First-principles data

## HfSiO₄ in I4₁/amd, interstitial Pt (Ptᵢ) diffusion, path: the lowest for long-range travel along one line, charge +2
r2SCAN results
remark: not checked against measurements
migration barrier at a hydrostatic volumetric strain of -1.5%: 1.127 eV
migration barrier at a hydrostatic volumetric strain of +1.5%: 1.112 eV
migration energy at -2% biaxial strain in the (001) plane: 1.203 eV
migration energy at +2% biaxial strain in the (001) plane: 1.033 eV
minimum hopping barrier among orientations at ε = -1% under uniaxial stress σ ∥ [100]: 1.152 eV
minimum hopping barrier among orientations at ε = +1% under uniaxial stress σ ∥ [100]: 1.111 eV